First-principles data

Formula & Space group & Case & Functional & Remark & Isotropic component of the ¹⁷⁷Hf hyperfine tensor [MHz] & Axial part (A∥ − A$_{iso}$)/2 of the ¹⁷⁷Hf hyperfine tensor [MHz] \\
\hline
polar orthorhombic hafnium oxide & Pca2$_1$, #29 & missing hafnium atom, charge -1, spin 1/2, about C1 symmetry, nucleus: Hf with 7 O at 2.02 to 2.40 Å, 2.4 Å from the atom with the most spin & DD-PBE0 on HSE06 geometries & the state is in doubt; the electron may be partly the host's own; the isotropic part lacks core polarization & -3.75 & 1.24 \\